4H-silicon carbide, substitutional Sc impurity at the Si site (Sc_Si), 4H phase, silicon k position, q = -1, 1×10²⁶ defects/m³, orientation-averaged, no scattering by free electrons or holes
functional: r2SCAN + T-matrix and Boltzmann transport
remark: this method missed its lab check on dopants that give free carriers; the defect's scattering is probably a little low
lattice thermal conductivity at 300 K (with only the defect's force-constant change): 242 W/(m K)

zinc-blende GaP (space group F-43m), Mo on Ga's site, charge +1, 2 unpaired electrons, no free-carrier scattering, 1e20 defects/cm³
functional: r2SCAN + T-matrix and Boltzmann transport
remark: this method missed its lab check on dopants that give free carriers; the defect's scattering is probably a little low; leaves out scattering by the defect's spin or reorientation
lattice thermal conductivity at 300 K (with only the defect's force-constant change): 69.8 W/(m K)

indium gallium zinc oxide (space group R3m), substitutional W impurity at the In site (W_In), modeled as ordered, net charge +3 per defect, ignoring phonon scattering by free carriers, mean over all directions
functional: PBEsol (partly with r2SCAN force constants) + T-matrix and Boltzmann transport
remark: the same calculation in r2SCAN missed its lab check on dopants that give free carriers; the defect's scattering is probably a little low; the change in the bonds probably reaches beyond the atoms calculated; the real, disordered material conducts heat much less well
lattice thermal conductivity at 300 K (1e17 defects/cm³): 23.2 W/(m K)
lattice thermal conductivity at 300 K (1e18 defects/cm³): 23.0 W/(m K)
lattice thermal conductivity at 300 K (1e19 defects/cm³): 21.2 W/(m K)
lattice thermal conductivity at 300 K (1e20 defects/cm³): 15.0 W/(m K)
lattice thermal conductivity at 300 K (1e21 defects/cm³): 7.04 W/(m K)

zinc oxide, substitutional Ti impurity at the Zn site (Ti_Zn), defects of charge +2 at 1×10²⁰ cm⁻³, no scattering by free electrons or holes, mean over crystal directions
functional: HSE06 (partly with r2SCAN force constants) + T-matrix and Boltzmann transport
remark: the same calculation in r2SCAN missed its lab check on dopants that give free carriers; the defect's scattering is probably a little low
lattice thermal conductivity at 300 K (free paths limited by boundaries to 20 nm): 9.19 W/(m K)
lattice thermal conductivity at 300 K (free paths limited by boundaries to 100 nm): 17.3 W/(m K)
lattice thermal conductivity at 300 K (free paths limited by boundaries to 1000 nm): 29.3 W/(m K)

zinc-blende BP (space group F-43m), Hf on B's site, charge +1, Hf relaxed off the site, no free-carrier scattering
functional: r2SCAN + T-matrix and Boltzmann transport
remark: this method missed its lab check on dopants that give free carriers; rough, as it's largely extrapolated to long waves
lattice thermal conductivity at 300 K (1e21 defects/cm³): 24.6 W/(m K)

aluminum nitride, Na interstitial defect (Na_i), defects of charge +1 at 1×10²⁰ cm⁻³, no scattering by free electrons or holes, mean over crystal directions
functional: r2SCAN + T-matrix and Boltzmann transport
remark: this method missed its lab check on dopants that give free carriers; the defect's scattering is probably a little low
lattice thermal conductivity at 300 K (free paths limited by boundaries to 20 nm): 28.3 W/(m K)
lattice thermal conductivity at 300 K (free paths limited by boundaries to 100 nm): 63.5 W/(m K)
lattice thermal conductivity at 300 K (free paths limited by boundaries to 1000 nm): 129 W/(m K)

alpha-alumina, substitutional Ge impurity at the Al site (Ge_Al), q = +1, w/o free-carrier scattering, directional avg.
functional: r2SCAN + T-matrix and Boltzmann transport
remark: this method missed its lab check on dopants that give free carriers; the defect's scattering is probably a little low
lattice thermal conductivity at 300 K (1e17 defects/cm³): 39.5 W/(m K)
lattice thermal conductivity at 300 K (1e18 defects/cm³): 39.5 W/(m K)
lattice thermal conductivity at 300 K (1e19 defects/cm³): 38.8 W/(m K)
lattice thermal conductivity at 300 K (1e20 defects/cm³): 34.3 W/(m K)
lattice thermal conductivity at 300 K (1e21 defects/cm³): 21.6 W/(m K)

rutile tin dioxide, substitutional P impurity at the O site (P_O), charge state +5, off-site P (interstitial–vacancy-like), free-carrier scattering neglected, defect concentration 1×10²⁰ cm⁻³
functional: r2SCAN + T-matrix and Boltzmann transport
remark: this method missed its lab check on dopants that give free carriers; the defect's scattering is probably a little low; its structure depends on the supercell's size
lattice thermal conductivity at 300 K (perpendicular to c): 15.8 W/(m K)
lattice thermal conductivity at 300 K (along c): 23.6 W/(m K)